rev-vdW-DF2 predicts that Rh(CH2CHCCH2)Cp adsorbed on Rh(111) has a nearest-neighbor distance from adsorbate Rh to surface Rh of 2.57 Å, a shortest C–Rh bond length between adsorbate and surface of 2.11 Å, a d_max(Rh-C) within the adsorbate of 2.25 Å and a r_max(C–C), adsorbate-internal bonds of 1.47 Å. HISS + one-dimensional multiphonon theory with HSE06 coupling predicts that O_i in InGaZnO4 (P2/m) (ordered cations, spin moment of 1 μB in the -1 charge state and 0 μB in the -2 charge state) (remark: one charge is never the lowest (negative U); from an extrapolated curve; other routes probably dominate; such values missed their lab check badly, and real capture can be far faster) has a direct non-radiative multiphonon capture cross-section for holes at 300 K, defect initially in charge state -2 of 3.9e-20 cm². r2SCAN+rVV10 gives the reaction Si-N + H2O → Si-OH + H-N of one molecule with one Si-N bond in amorphous SiOCN (hydrogen content 11 at.%, cell composition Si40O40N18C10H14) (N bound to 3 Si is displaced from Si with 2 O and 2 N ligands, at a single representative 1.72 Å bond forming Si–N–Si angles of 122° and 127°) (remark: this method missed its lab check on reaction energies; the glass is a bond-switching model; the attacked bond doesn't fully break) a reaction energy relative to the gas-phase molecule and the pristine glass (negative = exothermic) of 1.00 eV. r2SCAN with semicore states gives an O atom (bonded to 2 In, 1 Ga and 1 Zn at 1.97 to 2.25 Å) in a-InGaZnO (In:Ga:Zn = 2:1:2) (sample 2, generated by quenching, no defect introduced) (remark: such values missed their lab check; a learned potential made the glass) a C_Q(¹⁷O) of 2.65 MHz.